r2SCAN+U+rVV10 run on Br5 Mn1 Sr1 Tl1 (C2/c) finished: mh at 11° to the (100) plane normal = 4.0 mₑ, hole effective mass along the b axis = 11 mₑ, hole effective mass at 11 degrees from the crystallographic c direction = 30 mₑ
DFT-r2SCAN run on Ag3 La1 Pd2 (P6/mmm) finished: λ_dip (reflectance) = 420 nm, reflectivity at the bottom of the spectral dip = 46 %
DFT-r2SCAN run on Al2 Si4 Ta3 (C2) finished: calculated SOC-corrected band gap = 0.00 eV
DFT-r2SCAN run on HfMn6Ga6 (Imm2) finished: calculated bandgap = 0.0 eV
DFT-r2SCAN run on Au1 In2 Pt1 Sr1 (P4/nmm) finished: Drude plasma frequency = 4.70 eV, root-mean-square Fermi velocity = 6.58 ×10⁵ m/s, resistivity–mean free path product (ρλ) = 15.6 ×10⁻¹⁶ Ω m², lowest plasma frequency ωp = 3.77 eV, maximum plasma frequency = 5.10 eV, resistivity–mean free path product along the best axis = 13.0 ×10⁻¹⁶ Ω m²
DFT-r2SCAN run on Ir2 Ta1 W1 (Pmmm) finished: unscreened intraband plasma energy = 7.36 eV, smallest principal value of unscreened ħω_p = 7.19 eV, lowest plasmon energy ħω_pl = 14.30 eV, solar absorptivity of the opaque material = 39 %, VLT (10 nm film) = 16 %, width of the hyperbolic region = 0.00 eV
r2SCAN+U run on CuCrTeO6 (P42nm) finished: EFG tensor eigenvalue Vzz for Cu = 4.88 ×10²¹ V/m², copper electric field gradient (EFG) asymmetry parameter = 0.18, Cu quadrupolar coupling magnitude = 26.0 MHz, highest-frequency Cu NQR line = 13.1 MHz, EFG tensor eigenvalue Vzz for Cr = 0.92 ×10²¹ V/m², chromium electric field gradient (EFG) asymmetry parameter = 0.39
r2SCAN+rVV10 run on Li2PtI6 (R-3) finished: density of states effective mass for electrons = 4.4 mₑ, effective density of states in the conduction band at room temperature = 2.3e+20 cm⁻³, energy distance from the lowest conduction band to the next = 0.09 eV, hole effective mass = 1.4 mₑ, hole density-of-states effective mass = 2.0 mₑ, NV (300 K) = 7e+19 cm⁻³
DFT-r2SCAN run on Ga3 In2 Pd1 (P6₃/mmc) finished: 4d-projected local density of states at the Fermi level per eV per palladium atom = 0.19, 5s-projected local density of states at the Fermi level per eV per indium atom = 0.16, 5p-projected local density of states at the Fermi level per eV per indium atom = 0.18, 4s-projected local density of states at the Fermi level per eV per gallium atom = 0.10, 4p-projected local density of states at the Fermi level per eV per gallium atom = 0.23
r2SCAN+rVV10 run on Na2TlPuBr8 (P2/m) finished: volume per atom = 32 Å³ per atom
DFT-r2SCAN run on V12CoAl3 (Pmmm) finished: ⟨q_Bader⟩(V) = 0.23 e, ⟨q_Bader⟩(Co) = -1.56 e, ⟨q_Bader⟩(Al) = -0.39 e
DFT-r2SCAN run on ilmenite NaNbO₃ finished: calculated bandgap = 4.6 eV; vs observed: NaNbO3 (Pbcm): band gap = 3.28 eV (approximate)
DFT-r2SCAN run on Pt6 Ti1 Zn5 (C2/m) finished: lightness in the CIE L*a*b* color space = 80, a* = -2, CIELAB b* = 1, chroma C* = 2
DFT-r2SCAN run on Pt1 Sr1 Zn2 (Cmcm) finished: formation enthalpy = -0.6 eV atom⁻¹
r2SCAN+rVV10 run on Br8 In1 La1 Sn2 (P2/m) finished: closest Sn–Br contact distance = 2.88 Å, closest La–Br contact distance = 2.94 Å, closest In–Br contact distance = 3.17 Å
r2SCAN+rVV10 shifted to the HSE06 gap run on BaSnAs2 (I-42d) finished: n∞ = 3.29, high-frequency dielectric constant = 10.8, n(589 nm) = 4.21, Δn(λ → ∞) = 0.406, birefringence (λ = 589 nm) = 0.625, photon energy hν at the 1 per micron onset of direct absorption = 1.18 eV
DFT-r2SCAN run on Fe5 Hf1 P3 (P2₁/m) finished: electron occupation of the 5d subshell per hafnium atom = 3.3, occupied Hf 5d band center relative to the Fermi level = -3.61 eV, electron occupation of the 3d subshell per iron atom = 6.9, occupied Fe 3d band center relative to the Fermi level = -2.65 eV, electron occupation of the 3p subshell per phosphorus atom = 3.8, occupied P 3p band center relative to the Fermi level = -5.68 eV
r2SCAN+rVV10 shifted to the HSE06 gap run on C₁₁H₁₅N₅O₆ (P2₁) finished: n∞ = 1.82, high-frequency dielectric constant = 3.29, n(589 nm) = 1.94, Δn(λ → ∞) = 0.422, birefringence (λ = 589 nm) = 0.658, photon energy hν at the 1 per micron onset of direct absorption = 2.85 eV
DFT-r2SCAN run on Al3 Hf1 Ni1 (Pnma) finished: imaginary part of the interband dielectric function at 0.5 eV = 59, imaginary part of the interband dielectric function at 0.75 eV = 36, imaginary part of the interband dielectric function at 1 eV = 28, imaginary part of the interband dielectric function at 1.25 eV = 30, imaginary part of the interband dielectric function at 1.5 eV = 27, imaginary part of the interband dielectric function at 2 eV = 22
DFT-r2SCAN run on BaAg9Zn3 (C2/m) (remark: metallic, and in good metals electrons carry most of the heat) finished: Pugh's ductility index (B/G) = 3.55, longitudinal acoustic velocity = 3.45 km s⁻¹, speed of sound (transverse waves) = 1.56 km s⁻¹, mean acoustic wave velocity = 1.76 km s⁻¹, Debye temperature θD = 197 K, lower limit of lattice thermal conductivity = 0.52 W m-1 K-1
DFT-r2SCAN run on Y3NS2 (P-3m1) finished: absorption cross section per unit volume of a small sphere in water from 400 to 700 nm = 43 μm²/μm³, absorption cross section per unit volume of a small sphere in water from 700 to 1350 nm = 6.5 μm²/μm³
DFT-r2SCAN run on Mg3WRh4 (P4/mmm) finished: optical dielectric constant (real part, 633 nm) = -6.4, imaginary part of the relative permittivity at 633 nm = 17
DFT-r2SCAN run on Mg6RhBi2 (P-62m) finished: EFG tensor eigenvalue Vzz for Rh = 2.53 ×10²¹ V/m², rhodium electric field gradient (EFG) asymmetry parameter = 0.00, EFG tensor eigenvalue Vzz for Bi = -1.50 ×10²¹ V/m², bismuth electric field gradient (EFG) asymmetry parameter = 0.00, Bi quadrupolar coupling magnitude = 15.3 MHz, highest-frequency Bi NQR line = 2.55 MHz
r2SCAN+U run on Cr2 In1 O6 V1 (R3) finished: conduction-band effective mass = 44.00 mₑ